reaction Ni(dmap)* + H* → Ni* + Hdmap* on Al/Ni-terminated NiAl(110), Hdmap: 1-dimethylamino-2-propanol, dmap: 1-dimethylamino-2-propoxide by harmonic transition-state theory on RPBE//rev-vdW-DF2 -> log10 of the forward rate constant in site⁻¹ s⁻¹ at 200 °C and unit coverages -6.5, log10 of the forward rate constant in site⁻¹ s⁻¹ at 300 °C and unit coverages -3.1, log10 of the forward rate constant in site⁻¹ s⁻¹ at 400 °C and unit coverages -0.7, log10 of the reverse reaction rate per site in s⁻¹ at unit coverages and 300 °C 4.7
non-crystalline SiO2 with 4.1 surface OH groups per square nanometer, reaction O-H* + HfCp2Cl2 → O-Hf(C5H5)Cl2* + CpH (HfCp2Cl2 = dichlorobis(cyclopentadienyl)hafnium) at a full inhibitor layer of acetic acid (bound by AcOH + OH* → C2H3O2* + H2O; 3.4 per nm²), 1.45 nm² cell, gas at 10 Pa by transition-state theory on ωB97M-V//r2SCAN+rVV10 (remark: not checked against measurements; a spectator ligand has slipped on or left its metal; one patch of a glass that a learned potential made; the slab has a lower form; with estimated vibrations) -> log₁₀ of the net reaction rate per surface site (s⁻¹) at 150 °C, side reactions ignored -34.4, log₁₀ of the net reaction rate per surface site (s⁻¹) at 250 °C, side reactions ignored -28.5, log₁₀ of the net reaction rate per surface site (s⁻¹) at 350 °C, side reactions ignored -24.4
reaction cyclo[CH2CH2CH2CHCH]* → cyclo[CH2CH2CHCHCH]* + H* on N-terminated ε-TaN(10-11) by harmonic transition-state theory on rev-vdW-DF2 (remark: this method missed its lab check on barriers) -> log10(kf/s⁻¹) at 200 °C 7.4, log10(kf/s⁻¹) at 300 °C 8.3, log10(kf/s⁻¹) at 400 °C 9.1, log10 of the reverse reaction rate per site in s⁻¹ at unit coverages and 300 °C 2.8, base-10 logarithm of the reactive sticking coefficient at 300 °C 0.0
ZrC (No. 225), H_i diffusion by RPBE on rescaled r2SCAN geometries (remark: not checked against measurements) -> classical energy barrier to three-dimensional migration (no ZPE) 0.64 eV, ZPE-corrected 3D migration barrier (ZPE from r2SCAN) 0.48 eV
free-standing (011) slab of polar orthorhombic (Pca21) ZrO2 with 4 cation layers, polar axis c, 1×2 cell, with 1 × (O²⁻ added on the positive face and O²⁻ taken off on the negative face) per 76 Å² cell, faces named by its polarization as cut by r2SCAN+rVV10 (remark: not checked against measurements; the film left that phase as it relaxed, and what it became depends on the search) -> average Bader charge per cation in cation layer 1 from the P+ surface 2.61 e, average Bader charge per cation in cation layer 2 from the P+ surface 2.63 e, average Bader charge per cation in cation layer 3 from the P+ surface 2.65 e, average Bader charge per cation in cation layer 4 from the P+ surface 2.60 e
amorphous sp²-bonded BN, one Ar atom by PBE0-D3(BJ) on r2SCAN+rVV10 geometries (remark: not checked against measurements; the glass is a bond-switching model; in some cells counted from a lower form of the glass, or one of the path's saddles is unconfirmed, so the barrier may be too low) -> gas permeation barrier, taken as the maximum insertion energy along the easiest path through the glass with respect to the free gas (median of 5 supercells) 3.27 eV, median diffusion activation energy ED (5 cells, maximum along the most favourable pathway through the glass, measured from the most stable site) 3.47 eV
the reaction WBr5(g) → W(s) + 5/2 Br2(g) by ωB97M-V with measured sublimation enthalpies (remark: this method missed its lab check) -> change in enthalpy on reaction, ΔH, at 298 K 2.52 eV
gas-phase dissociative electron attachment e⁻ + InHEt2 → InEt2⁻ + H by CCSD(T)//ωB97X-D3(BJ) (remark: not checked against measurements) -> Eth (thermochemical, 0 K) 1.64 eV
isolated neutral Rb–Sr diatomic system, lowest electronic state found, spin-unrestricted by scalar-relativistic r2SCAN -> net unpaired electron count at an internuclear distance of 0.3 Å 1, net unpaired electron count at an internuclear distance of 0.35 Å 1, net unpaired electron count at an internuclear distance of 0.4 Å 1, net unpaired electron count at an internuclear distance of 0.45 Å 1, net unpaired electron count at an internuclear distance of 0.5 Å 1, net unpaired electron count at an internuclear distance of 0.6 Å 1
amorphous Ga-Zn mixed oxide with a molar Ga-to-Zn ratio of 1:1, O atom (bonded to 2 Ga and 1 Zn at 1.87 to 1.92 Å), defect-free, quenched sample 2 by r2SCAN with semicore states (remark: such values missed their lab check; a learned potential made the glass) -> ¹⁷O C_Q 4.43 MHz
TiO2:Dy (rutile, 2 Dy_Ti + 1 V_O in 16 f.u.), lowest arrangement found, stress-free, space group P1, the ideal rutile cell's axes a ≤ b by LDA (remark: the same calculation in r2SCAN+rVV10 missed its lab check; the rutile cell is partly reconstructed; the rutile cell can't hold a distortion that may lower it; the cell is polar, so this may be a frozen ferroelectric's response; undoped rutile TiO2 comes out much too soft) -> soft phonon frequency for polarization along a 53 cm^-1, soft phonon frequency for polarization along b 246 cm^-1, soft-mode wavenumber along c 53 cm^-1, fractional soft-mode contribution to ε_ion along a 0.13, relative weight of the soft mode in the phonon part of the permittivity (E ∥ b) 0.12, soft-mode fraction of the ionic dielectric tensor component ε_ion,cc 0.56
Sc-rich anti-phase boundary on the (1 0 0) plane with translation vector 1/2[1 -1 1] in ScAl (CsCl structure) by PBEsol (remark: not checked against measurements) -> APB energy, Al-rich limit (μ_Al of elemental Al) 1.396 J/m2
Si on C's site near the interface of SiO2 on 4H-SiC(11-20), 2.0 Å into the 4H-SiC from interface 2, at a site bonded to 4 Si by r2SCAN (remark: one site in one model; a metastable level in HSE06; the same calculation in HSE06 missed its lab check) -> Et − Ev (+1/0), 4H-SiC 0.22 eV
Si–O bond cleavage in Si(OSiH3)2(OCH3)-OSiH3 (a cluster model of SiO2) by HF together with H3O⁺ in aqueous solution, 3 further explicit waters, etchant at 1 mol/L, its parts already together, associative path by ωB97M-V/SMD//B3LYP-D4 (remark: this method missed its lab check) -> relative Gibbs energy of the post-reaction complex (25 °C, separated reactants as zero) 20.8 kJ mol⁻¹
Al3Zr (No. 139), Si dopant on an Al site (SiAl), the 4c Al site, D023 structure by r2SCAN -> point-defect relaxation volume from a 200-site supercell calculation -3.7 Å^3, distance from the point-defect atom to the closest zirconium atom 2.81 Å, Bader charge of the Si defect atom -1.55 e
bare (111) face of copper, reaction HfCl4 → HfCl3* + Cl* at a full inhibitor layer of (dimethylamino)dimethyl(octyl)silane (bound by SiMe2(nOct)(NMe2) → SiC12H28N* + ½ H2; 1.3 per nm²), 1.48 nm² cell by r2SCAN+rVV10 (remark: the inhibitors move aside, over an unknown barrier) -> TS bond length of the reacting Hf–Cl pair 3.29 Å, TS bond length of the reacting Cl–Cu pair 2.37 Å
uncovered Ru(0001) compared with a SiOCH surrogate, methylated amorphous SiO2 carrying 2.8 Si-bound CH3 and 1.4 OH per nm², initial uptake of RuO4 after the inhibitor bis(dimethylamino)dimethylsilane (100 Pa; a full layer wherever it stays), precursor at 10 Pa by transition-state theory on optB88-vdW//r2SCAN+rVV10 (no better than guessing on published processes) (remark: r2SCAN+rVV10 missed its lab check on sticking probabilities; first steps on ideal surfaces, not a film's selectivity; one patch of a glass that a learned potential made; the limits are for a further step that takes 1 s or no time; the slab may have a lower form; this approach missed its lab check on selectivity; uptake on Ru(0001) is rough; uptake on SiOCH may be too low) -> minimum log10 ratio of the uptake rate on Ru(0001) to that on SiOCH at 150 °C 0.1, minimum log10 ratio of the uptake rate on Ru(0001) to that on SiOCH at 250 °C 0.3, minimum log10 ratio of the uptake rate on Ru(0001) to that on SiOCH at 350 °C 0.6, upper limit of log10(R_Ru(0001)/R_SiOCH) for uptake at 150 °C 2.8, upper limit of log10(R_Ru(0001)/R_SiOCH) for uptake at 250 °C 5.5, upper limit of log10(R_Ru(0001)/R_SiOCH) for uptake at 350 °C 7.3
bilayer of WSSe (Se-W-S from the bottom) on WSe2 sliding from AbA BcB to AbA CaC stacking, sites lettered from the bottom, anions in capitals, strained to a common lattice by r2SCAN+rVV10 (remark: not checked against measurements) -> interlayer adhesion energy in AbA CaC stacking 21.25 meV Å⁻², sliding energy barrier from AbA CaC stacking 13.55 meV per unit cell, interlayer sliding barrier per unit area starting from the AbA CaC configuration 1.465 meV Å⁻², sliding barrier (out of AbA BcB stacking) 13.50 meV per unit cell, peak interfacial shear stress for layers sliding out of the AbA CaC configuration 391 MPa
a-InGaZnO (In:Ga:Zn = 1:3:6), Ga atom (bonded to 4 O; 3.08 Å from the defect) at an O vacancy (charge +2; the missing O was bonded to 1 Ga and 3 Zn; nearest metals Zn at 2.0 Å, Zn at 2.5 Å, Zn at 2.7 Å, Ga at 2.8 Å and Ga at 3.1 Å) by HSE06 on r2SCAN geometries (remark: such values missed their lab check; a learned potential made the glass; includes a lasting rearrangement of the glass) -> ⁷¹Ga QCC (C_Q) 26.3 MHz
wurtzite GaN (P63mc), Ga on N's site, charge -1, spin 1/2, about Cs symmetry, nucleus: Ga with 4 N at 1.91 to 1.95 Å, 4.94 Å from the atom with the most spin, mean of 2 alike by HSE06 -> ⁶⁹Ga quadrupolar coupling constant CQ 6.15 MHz, η 0.67, site spin magnetisation (Voronoi-cell integration) 0.006 electrons, PAW-sphere s spin population of the atom 0.002 electrons, site-projected net spin of p character (PAW sphere) 0.004 electrons, d contribution to the site's PAW-sphere spin magnetisation 0.001 electrons
a-InGaZnO (In:Ga:Zn = 2:3:1), Ga atom (neighbours O at 1.81, 1.81, 1.86 and 1.88 Å; nearest metal Zn at 3.15 Å; 4.67 Å from the defect) at an O vacancy (charge +1; the missing O was bonded to 2 Ga and 1 Zn; nearest metals Ga at 1.8 Å, Ga at 1.8 Å, Zn at 2.7 Å, Ga at 3.5 Å and Zn at 3.5 Å) by r2SCAN (remark: a learned potential made the glass; this form is never the stable one in HSE06) -> integrated s spin density within the atom's PAW sphere 0.002 electrons, spin-up minus spin-down p occupancy of the atom's PAW sphere 0.003 electrons, net spin of d character in the atom's projector augmented-wave sphere 0.001 electrons
gaseous NFCl2⁺, doublet, cation of: dichlorofluoroamine by ωB97X-D3(BJ) -> zero point energy (ZPE) 0.232 eV
the reaction Al(N(CH3)2)3* + TiCpCl3* → Al(N(CH3)2)3Cl* + TiCpCl2* on Al-terminated γ-TiAl(110) by r2SCAN+rVV10//rev-vdW-DF2 (remark: the same calculation in rev-vdW-DF2 missed its lab check; the energy of spin polarization is rev-vdW-DF2's; close to its periodic image, so may depend on the cell's size; may be too high, as its change with spin is borrowed; the slab's lower magnetic state isn't used) -> activation energy relative to the separately adsorbed reactants 0.55 eV
ligand-exchange pathway from MoI4 + Al(CH3)2Cl to MoClI3 + Al(CH3)2I in the gas phase by ωB97X-D3(BJ) -> r_Mo–Cl (new bond in product 1) 2.22 Å, Mayer bond order of the new Mo-Cl bond in the first product 1.13, Hirshfeld atomic charge of molybdenum in product 1 0.41 e, r_Al–I (new bond in product 2) 2.47 Å, Mayer's bond order for the new aluminum-iodine bond in the second-listed product 1.13, Hirshfeld charge of the aluminum atom in the second product 0.53 e
pseudomorphic Pd on clean Ta-terminated θ-TaN(0001), 1 monolayer by r2SCAN+rVV10 (remark: the slab's magnetism may be an artefact) -> E_vac − EF 3.71 eV, shortest distance between the first layer and substrate Ta atoms 2.68 Å, Bader charge per atom in the first layer -0.53 e, absolute Hirshfeld spin moment per atom of the top layer 0.00 μB, d-band center of the topmost atomic layer (EF = 0) -2.83 eV
a free-standing (011) film of 8 cation layers cut from polar orthorhombic (Pca21) HfO2, polar axis c, at -1.5% biaxial strain, with 1 × (OH⁻ added on the positive face and H⁺ added on the negative face) per 36 Å² cell by PBEsol on r2SCAN+rVV10 geometries (remark: not checked against measurements; sensitive to the arrangement of H) -> ΔE_vac (P+ surface minus P− surface) 0.83 eV
B(CO) + H channel of gas-phase BH(CO) dissociation by r2SCAN-D4//ωB97X-D3(BJ) (remark: not checked against measurements) -> 0 K bond dissociation energy 4.21 eV
rock-salt TiC (Fm-3m), Cr on Ti's site by PBEsol (remark: not checked against measurements) -> defect relaxation volume -4.1 Å^3, local magnetic moment on the solute atom 0.0 μB, change in total magnetic moment due to the defect 0.0 μB, formation energy sensitivity to equibiaxial tensile strain in the (001) plane, ∂E_form/∂ε 106 meV/%, dE_f/dε (uniaxial stress ∥ [100], tensile ε > 0) 43 meV/%
gas-phase reaction Ru(acac)3 + HF → RuF(acac)2 + Hacac, acac: acetylacetonato by ωB97M(2)//PBE0-D3(BJ) (remark: not checked against measurements; the saddle lies below the separated products; the barrier from the reactants' complex may be much higher) -> one-step activation enthalpy at 298 K relative to the separated reactants 86.2 kJ mol⁻¹
bare (0001) face of ruthenium, reaction [C4H10O3P]H* + Hf(OtBu)4 → [C4H10O3P]Hf(OtBu)3* + tBuOH (Hf(OtBu)4 = tetrakis(tert-butoxo)hafnium) at a full inhibitor layer of butylphosphonic acid (bound by BuPO3H2 → PC4H10O3* + ½ H2; 5.7 per nm²), 1.57 nm² cell, gas at 10 Pa by transition-state theory on r2SCAN+rVV10 (remark: not checked against measurements; from a constrained structure, not a true saddle; its electronic state is in doubt; the reference layer relaxed to a lower form; with estimated vibrations) -> Arrhenius activation energy of the reaction from the adsorbed state at 250 °C 4.89 eV, log10 A (s⁻¹), reaction from the adsorbed state, 250 °C 11.8, log10[k(250 °C)/s⁻¹] for the adsorbed precursor state reacting -35.3, log10 of the reaction probability per impingement at T = 250 °C -48.7
HfAl2O5 in the amorphous state, reaction Hf-O + H2O → Hf-OH + H-O of one molecule with one Hf-O bond, at one 3.89 Å bond picked for a low transition state and for a low product, with the attacked Hf bonded to 6 O, and the leaving O to 1 Al and 2 Hf at angles of 64°, 67° and 134° to the bond, before the molecule comes by r2SCAN+rVV10 (remark: a learned potential made the glass) -> net Bader charge of the hafnium atom under attack 2.59 e, net atomic charge of the leaving O from Bader analysis -1.45 e
SiH3SiH2SiH2_ad on the Si termination of tetragonal MoSi2(112) already bearing O adatoms at an areal density of 12.1 nm⁻², 1.24 nm² cell by optB88-vdW//rev-vdW-DF2 (remark: the same calculation in rev-vdW-DF2 missed its lab check on clean surfaces; the surface itself rearranges; the layer has a lower arrangement that the search missed; may include a further rebuilding of the surface) -> formation energy with SiH4(g) and H2(g) as reference states -0.62 eV, shift in adsorption energy vs. the clean surface (positive if weaker) 0.44 eV